Computed values

With DFT-r2SCAN, we obtain for Ti₂Si₃C₅ (P3m1, trigonal) (remark: doubtful) a conduction-band effective mass of 1.55 m_e.
With DFT-PBE, we obtain for ordered Ga₁.₅Al₀.₅O₃ (Cm, monoclinic) (ε_biax = -0.8% in the (100) plane) a lattice constant a of 12.48 angstrom, a unit-cell edge length b of 3.032 angstrom, a lattice parameter c of 5.780 angstrom, a mass per unit volume of 5.181 g/cm3, an average distance from each atom to its closest neighbor of 1.850 angstrom and a minimum distance from Ga to its nearest neighbors of 1.839 angstrom.